Computed values

We ran r2SCAN on r2SCAN+rVV10 geometries on a surface Mo atom (bonded to H and 10 Mo, and to Ge of the adsorbate; level with the adsorbate-free surface's top heavy atom; one of 3 alike) beside reacted GeH4 (split into GeH (on Mo) and 3 × H (on Mo)) on Mo(110) (clean surface) (θ = 0.89 nm⁻²) (remark: other products may be lower) and found that its Mo Bader charge (ground state) is 0.17 e, its net Bader charge of the core-ionized molybdenum atom, core-hole charge included is -0.30 e and its CLS_max − CLS_min for Mo 3d5/2 over like atoms (initial state) is 0.12 eV.